{"formula": "pyrochlore Mn2O7Sc2", "xc": "r2SCAN+U", "shortest Mn–O bond length [Å]": 1.88, "shortest Sc–O bond length [Å]": 2.08}
{"formula": "Ca4O11Ti4", "sg": "P1, no. 1", "xc": "r2SCAN+U", "shortest Ti–O bond length [Å]": 1.84, "shortest Ca–O bond length [Å]": 2.31}
{"formula": "cubic quadruple perovskite Mn7O12Sr", "xc": "r2SCAN+U", "shortest Mn–O bond length [Å]": 1.93, "shortest Sr–O bond length [Å]": 2.67}
{"formula": "C8H7CoN3O2S2", "sg": "P-1, no. 2", "xc": "r2SCAN+rVV10", "shortest C–H bond length [Å]": 1.08, "shortest C–N bond length [Å]": 1.17, "shortest C–O bond length [Å]": 1.33, "shortest O–N bond length [Å]": 1.34, "shortest C–S bond length [Å]": 1.63, "shortest Co–N bond length [Å]": 1.98}
{"formula": "PSiZn", "sg": "Cm, no. 8", "xc": "r2SCAN+rVV10", "shortest Si–P bond length [Å]": 2.26, "shortest Zn–P bond length [Å]": 2.31}
{"formula": "scheelite-type CrO4Y", "xc": "r2SCAN+U", "shortest Cr–O bond length [Å]": 1.71, "shortest Y–O bond length [Å]": 2.33}
{"formula": "zircon O4ScV", "xc": "r2SCAN", "shortest V–O bond length [Å]": 1.70, "shortest Sc–O bond length [Å]": 2.13}
{"formula": "YMo6Te8", "sg": "R-3", "xc": "r2SCAN+rVV10", "NN Mo–Mo separation [Å]": 2.69, "shortest Mo–Te bond length [Å]": 2.69, "shortest Y–Te bond length [Å]": 2.97}
{"formula": "ordered CaI0.5Br1.5", "sg": "R-3m, no. 166", "xc": "r2SCAN+rVV10", "shortest Ca–Br bond length [Å]": 2.89, "shortest Ca–I bond length [Å]": 3.11}
{"formula": "H6Na2O6Pd", "sg": "P-3, no. 147", "xc": "r2SCAN+rVV10", "shortest O–H bond length [Å]": 0.98, "shortest Pd–O bond length [Å]": 2.01, "shortest Na–O bond length [Å]": 2.31}
{"formula": "BrOTl", "sg": "Pmmn, no. 59", "xc": "r2SCAN+rVV10", "shortest Tl–O bond length [Å]": 2.21, "shortest Tl–Br bond length [Å]": 2.74}
{"formula": "ferroelectric Al2BaO4", "xc": "r2SCAN", "shortest Al–O bond length [Å]": 1.74, "shortest Ba–O bond length [Å]": 2.67}